B-Nb2O5 in C2/c, Si on O's site, on the 8f site with 2 Nb neighbours at a mean 1.94 Å by hybrid DFT (HSE06) (remark: this charge state isn't settled) => nearest-neighbour distance d_NN of Si (neighbour: O), charge +6 1.76 Å, off-center displacement of Si (charge state +6) 2.13 Å, nearest-neighbour distance d_NN of Si (neighbour: O), charge +3 1.76 Å, off-center displacement of Si (charge state +3) 1.95 Å
perovskite SrTiO₃ with 2 substitutional Ta_Ti and 1 V_Sr in 8 formula units, lowest-energy configuration found, zero stress, space group P2, pseudocubic axes with a ≤ b ≤ c by r²SCAN+rVV10 (remark: not checked against measurements; omits the quantum motion that keeps real SrTiO3 non-polar; includes local shifts around the defects) => mean Ti polar displacement ⟨u_a⟩ 0.000 Å, mean Ti polar displacement along the b axis 0.000 Å, average polar displacement of Ti along c 0.100 Å
amorphous multicomponent oxide with In, Ga and Zn cations in a mole ratio of 5:1:3, Zn atom (bonded to 4 O; to 5 O without the defect; 3.55 Å from the defect) at interstitial H (charge -1; as H on metal; nearest metals Zn at 1.7 Å, In at 1.9 Å, In at 2.9 Å, Zn at 3.1 Å and In at 3.5 Å) by DFT (r2SCAN) (remark: such values missed their lab check; a learned potential made the glass; usually not the lowest form at this charge; includes a lasting rearrangement of the glass) => C_Q(⁶⁷Zn) 33.8 MHz, asymmetry parameter of the nuclear quadrupole interaction 0.42
RhCl3 adsorbed on Al/Rh-terminated RhAl(110) by r²SCAN+rVV10//rev-vdW-DF2 (remark: the same calculation in rev-vdW-DF2 missed its lab check on binding energies; some starts fell apart, so it may be short-lived) => free energy of adsorption with harmonic vibrational contributions at 200 °C and 10 Pa -3.57 eV, free energy of adsorption with harmonic vibrational contributions at 300 °C and 10 Pa -3.29 eV, free energy of adsorption with harmonic vibrational contributions at 400 °C and 10 Pa -3.01 eV
aqueous [Zn(NCS)(H₂O)₅]⁺ ion, octahedral, singlet, ligand bound by 1 N; ligand, in any protonation state: thiocyanate by B3LYP-D4/C-PCM with no outer waters => bond length between Zn and the ligand N atom 2.001 Å, r_min(Zn–O_water) 2.157 Å, Zn–H2O bond length (max) 2.174 Å
AlN in P63mc, wurtzite structure, in hydrostatic tension by DFT (r2SCAN) => effective elastic constant of the slowest sound wave at a mean linear strain of 12% 60.4 GPa
anatase-phase TiO₂ with 2 Ti replaced by Sc and 2 O replaced by Cl in a cell of 8 formula units, most stable of the configurations tested, unstressed, P1 space group, axes in the ideal anatase setting with a ≤ b by DFT-LDA (remark: not checked against measurements; includes local shifts around the defects) => mean Ti polar displacement ⟨u_a⟩ 0.085 Å, mean Ti polar displacement along the b axis 0.013 Å, average polar displacement of Ti along c 0.000 Å, ionic polarisation using formal charges 4.1 μC cm⁻²
monoclinic hafnium dioxide in P2₁/c, N substituting for O next to N substituting for O, charge +3, spin 1/2, on the O site with 3 Hf at a mean 2.08 Å and the O site with 3 Hf at a mean 2.08 Å, about C1 symmetry, nucleus: O with 4 Hf at 2.11 to 2.29 Å, 2.81 Å from the atom with the most spin by hybrid DFT (HSE06) => oxygen-17 hyperfine interaction tensor eigenvalue closest to zero -0.82 MHz, principal component of A(¹⁷O) with the second-largest magnitude -1.04 MHz, ¹⁷O principal hyperfine coupling constant (largest in magnitude) -8.31 MHz, A_iso^core(¹⁷O) 1.71 MHz
zinc-blende InP in F-43m, Mo on In's site by r²SCAN+rVV10 (remark: the spin is unsure) => no. of unpaired e⁻ (charge +1) 2, no. of unpaired e⁻ (charge -1) 0.0, μ_Mo in the PAW sphere at defect charge state q = +1 1.53 μB
aqueous cleavage of the Sn-O bond of Sn(CH3)(OH)2-OSn(OH)2CH3 (a cluster model of a tin-oxo resist) by HF2⁻, 3 extra explicit H2O, [etchant] = 1 M, incoming ligand coordinates to the metal first by ωB97M-V/SMD//B3LYP-D4 (remark: this method missed its lab check; includes the metal's uptake of water; the metal may hold too few waters; forms with a further bridge, which can be much lower, were left out) => G(TS4) − G(separated reactants) for Sn-O cleavage at 25 °C -22.8 kJ mol⁻¹, ΔG_PC relative to isolated reactants (T = 25 °C) -43.5 kJ mol⁻¹
Si-doped rutile TiO₂ (1 Si replacing Ti in 8 formula units), single-domain (110) film, 0% epitaxial strain, C2/m phase, parent rutile axes a ≤ b, T = 0 K, fixed strain by r²SCAN+rVV10 with PBEsol's Born charges and ε∞ (remark: this method missed its lab check; for one orientation of the dopants; undoped rutile TiO2 comes out much too soft) => effective out-of-plane k value over ±1 MV/cm 80.3, P_ind normal to the film (E = 1 MV/cm) 7.03 μC cm⁻², electrostatic energy density stored at 1 MV/cm along the film normal 3.54 J/cm³
free pair of neutral indium and barium atoms, lowest electronic state found, relative to the separated-atom limit by scalar-relativistic r²SCAN (remark: not checked against measurements) => interaction potential at an internuclear distance of 0.35 Å 9809.0 eV, interaction potential at an internuclear distance of 0.4 Å 6862.5 eV, interaction potential at an internuclear distance of 0.45 Å 4935.4 eV, interaction potential at an internuclear distance of 0.5 Å 3636.4 eV, interaction potential at an internuclear distance of 0.6 Å 2024.9 eV, interaction potential at an internuclear distance of 0.7 Å 1195.9 eV
monoclinic ZrO2 in P21/c, interstitial O next to interstitial O, charge +1, spin 1/2, about C1 symmetry, nucleus: Zr with 8 O at 2.10 to 2.28 Å, 2.22 Å from the atom with the most spin by r²SCAN on HSE06 geometries (remark: the isotropic part lacks core polarization; in a test radical the isotropic part was over 25% off the all-electron value) => ⁹¹Zr anisotropic hyperfine coupling constant b (A∥ = a + 2b) -0.32 MHz
O-deficient, Y-doped monoclinic Hf₀.₅Zr₀.₅O₂ (P21/c), 6.25% of cation sites holding Y and 1.56% of O sites empty for charge neutrality, in-plane cell vectors of the polar phase's (001) plane scaled by +2% biaxial strain, own orientation of lowest energy, one special quasi-random Hf₁₅Zr₁₅Y₂O₆₃ cell by HSE06 on r²SCAN+rVV10 geometries (remark: not checked against measurements) => HOMO energy relative to the polar Pca2_1 film, anion-aligned 0.10 eV, ΔE_C relative to the polar Pca21 film (aligned at the anions) 0.44 eV
bare (0001) surface of α-Al₂O₃, surface Al atom (bonded to H and 3 O; 0.7 Å above the adsorbate-free surface's top heavy atom) beside reacted SiH2I2 (split into SiH (on O), H (on Al) and 2 × I (on Al)), θ = 0.73 nm⁻² by PBEsol ΔSCF on r²SCAN+rVV10 geometries (remark: its lab check passed, but had no case like this; its calibration, in a metal, may not carry over; other products may be lower) => Al 2p3/2 BE (vs. E_vac of the adsorbate-free surface, one-point calibration to experiment) 77.66 eV
elementary step CH₄* + * → CH₃* + H* on Rh(111) by harmonic transition-state theory on RPBE//rev-vdW-DF2 (remark: the reactant is unbound in this method, so this means little) => log₁₀ of the forward rate constant k_f (s⁻¹) at 200 °C 2.7, log₁₀ of the forward rate constant k_f (s⁻¹) at 300 °C 4.1, log₁₀ of the forward rate constant k_f (s⁻¹) at 400 °C 5.2